[r2SCAN] (010) orthorhombic TiGeSi surface (Imm2, #44), 7.0 Å film (remark: doubtful: it includes the strain energy of another functional's geometry): surface energy = 1.68 J/m²
[r2SCAN] monoclinic AlGa2P3 (Cm, #8), neutral gallium vacancy defect, 30-atom cell: calculated widest gap near the Fermi level = 1.230 eV, calculated gap between filled and empty levels = 0.044 eV
[PBE0] Ba2SrTi3O9 (P4mm), neutral Ba vacancy (site 2 of 2), 30-atom cell (remark: doubtful): net spin moment of the cell = 0.496 μB, largest spin moment on one atom = 0.077 μB
[r2SCAN] monoclinic SnSi2O6 (C2, #5), aluminum on the tin site, 1 in 4: net spin moment of the cell = 1 μB, largest spin moment on one atom = 0.160 μB
[PBEsol] orthorhombic NbTa2N3 (Amm2, #38) (remark: without LO-TO splitting): highest zone-center phonon = 591 cm⁻¹
[PBE] BiSbS3, magnesium on the bismuth site in a sheet, 1 in 4: lattice constant a = 3.960 Å, lattice constant b = 6.822 Å, height between the outermost atoms = 6.527 Å, mean distance from the doped site to its 6 nearest neighbours = 2.696 Å, change in area per atom = -1.721 %
[PBEsol] perovskite MgNaF3 (Pnma, #62), neutral interstitial oxygen, 40-atom cell, from the pure elements: formation energy = 3.08 eV
[PBE] (110) tetragonal PtAu surface (P4/mmm, #123), 7.9 Å film: density of states within about 0.2 eV of the Fermi level = 0.823 states/eV per atom
[HSE06] ScGaN2 (Pmmn), (010) surface, 9.0 Å film: ionization energy = 4.77 eV
[SevenNet-l3i5 (machine-learned potential)] orthorhombic ordered Mg0.5Zn0.5O (Cmmm, #65): formation energy = -2.01 eV per atom
[PBE] monoclinic AlGa5Sb4As2 (C2, #5): energy of mixing from Ga5AlSb6 and Ga5AlAs6 in the C222 structure = 13.17 meV/atom
[r2SCAN] monoclinic PdPtSi2 (P2_1/m, #11), iron on the palladium site, under -3% of biaxial strain in the (010) plane (on the ordered crystal's own axes), 1 in 8: density of states within about 0.4 eV of the Fermi level = 0.215 states/eV per atom